r2SCAN predicts that Na<sub>3</sub>RuO<sub>5</sub> (P3<sub>1</sub>21, No. 152) has an electrons per atom (filled shells, Ru 4d) of 5.2, a band centre from the valence band top (filled shells, Ru 4d) of -6.01 eV, an electrons per atom (filled shells, O 2p) of 4.9 and a band centre from the valence band top (filled shells, O 2p) of -2.94 eV.
r²SCAN+U+rVV10 gives MnGa<sub>2</sub>Br<sub>6</sub>Cl<sub>2</sub> (C2/m, No. 12) an electron density of states mass of 0.53 m_e, an effective density of conduction states at 300 K of 9.6e+18 per cm³, a distance to the next conduction band of its spin of 0.43 eV, a hole mass of 7.5 m_e, a hole density of states mass of 5.5 m_e and an effective density of valence states at 300 K of 3.2e+20 per cm³.
r2SCAN predicts that Ti<sub>3</sub>NiIr<sub>2</sub>GaAl<sub>2</sub> (Amm2, No. 38) has a wavelength (dip in reflectance) of 400 nm and a reflectance (dip in reflectance) of 49 %.
r2SCAN predicts that Y<sub>6</sub>Ni<sub>2</sub>Te (Immm, No. 71) has a permittivity at 633 nm (ε1) of -0.46 and a permittivity at 633 nm (ε2) of 14.
r²SCAN+SOC gives Tl<sub>5</sub>NpO<sub>6</sub> (C2/m, No. 12) a valence spin splitting of 0.00 meV, a valence spin splitting coefficient α of 0.00 eV Å, a conduction spin splitting of 0.00 meV and a conduction spin splitting coefficient α of 0.00 eV Å.
r²SCAN+rVV10 predicts that C18H28N4O8 (P-1) has a bulk modulus of 11 GPa.
r²SCAN+U gives Bi<sub>2</sub>FePd<sub>3</sub>O<sub>8</sub> (P-1, No. 2) an electrons per atom (filled shells, Pd 4d) of 8.4, a band centre from the Fermi level (filled shells, Pd 4d) of -2.87 eV, an electrons per atom (filled shells, O 2p) of 5.0 and a band centre from the Fermi level (filled shells, O 2p) of -3.73 eV.
r2SCAN predicts that CaAu<sub>5</sub>Ga<sub>2</sub> (Immm, No. 71) has a nearest neighbours (Au–Ga) of 2.48 Å and a nearest neighbours (Ca–Au) of 3.27 Å.